First-principles data

Compound & Space group & Theory & Result \\
\hline
Cs$_4$BeAs$_2$ & R$\bar{3}$m & PBEsol & elastic constant C$_{13}$ 5.81 GPa; elastic constant C$_{33}$ 33.21 GPa; elastic constant C$_{44}$ 4.73 GPa; ν$_H$ 0.300; longitudinal sound velocity v$_l$ (polycrystalline) 2.396 km s⁻¹; polycrystalline transverse sound velocity 1.280 km s⁻¹ \\
Ba$_2$SrMg & P4/mmm & PBEsol & elastic constant C$_{13}$ 10.84 GPa; elastic constant C$_{33}$ 14.95 GPa; elastic constant C$_{44}$ 13.07 GPa; direction-averaged Drude plasma frequency 2.419 eV; ab-plane unscreened plasma frequency 2.703 eV; bare c-axis plasma frequency ω$_p$,c 1.716 eV \\
ZrInZn$_2$ & I$\bar{4}$m2 & PBEsol & elastic constant C$_{13}$ 73.61 GPa; elastic constant C$_{33}$ 118.2 GPa; elastic constant C$_{44}$ 18.01 GPa; direction-averaged Drude plasma frequency 5.354 eV; ab-plane unscreened plasma frequency 5.083 eV; bare c-axis plasma frequency ω$_p$,c 5.857 eV \\
SrCa$_2$Se$_3$ & P$\bar{3}$m1 & GAM & elastic constant C$_{13}$ 24.43 GPa; elastic constant C$_{33}$ 75.72 GPa; elastic constant C$_{44}$ 30.51 GPa; ν$_H$ 0.224; longitudinal sound velocity v$_l$ (polycrystalline) 4.532 km s⁻¹; polycrystalline transverse sound velocity 2.704 km s⁻¹ \\
CdZn$_4$SSe$_4$ & I$\bar{4}$m2 & PBEsol & elastic constant C$_{13}$ 53.96 GPa; elastic constant C$_{33}$ 87.73 GPa; elastic constant C$_{44}$ 34.61 GPa; ν$_H$ 0.323; longitudinal sound velocity v$_l$ (polycrystalline) 4.333 km s⁻¹; polycrystalline transverse sound velocity 2.214 km s⁻¹ \\
Ca$_2$BiBr & R$\bar{3}$m & optB88-vdW & elastic constant C$_{13}$ 17.04 GPa; elastic constant C$_{33}$ 37.01 GPa; elastic constant C$_{44}$ 15.14 GPa; ν$_H$ 0.270; longitudinal sound velocity v$_l$ (polycrystalline) 3.193 km s⁻¹; polycrystalline transverse sound velocity 1.793 km s⁻¹ \\
ScZrIn & I4mm & PBEsol & elastic constant C$_{13}$ 79.49 GPa; elastic constant C$_{33}$ 98.89 GPa; elastic constant C$_{44}$ 87.09 GPa; direction-averaged Drude plasma frequency 3.745 eV; ab-plane unscreened plasma frequency 4.261 eV; bare c-axis plasma frequency ω$_p$,c 2.401 eV \\
HfZrCu$_2$ & P4mm & HSE06 & elastic constant C$_{13}$ 99.02 GPa; elastic constant C$_{33}$ 180.1 GPa; elastic constant C$_{44}$ 65.20 GPa; ν$_H$ 0.296; longitudinal sound velocity v$_l$ (polycrystalline) 4.555 km s⁻¹; polycrystalline transverse sound velocity 2.452 km s⁻¹ \\